First-principles data

crystal  symmetry  system  functional  remark  result
monoclinic Sc3ZrO6 (100)  P21/m  -  r²SCAN  -  surface energy γ 1.54 J/m^2
Ti2WO6  P2/m  -  r2SCAN+U  -  mean atomic volume 10.8 A^3/atom
orthorhombic SrCoN  Pbcm  -  GGA-PBEsol  the magnetic order is undecided  maximum local magnetic moment 0.52 Bohr magnetons; saturation magnetization 0.00 T; magnitude of the spin polarization at the Fermi level 0.00 %; min(E_non-FM) − EFM -4 meV per magnetic atom
hexagonal Re5B7  P-6m2  spin polarization neglected  r²SCAN  -  B0 360 GPa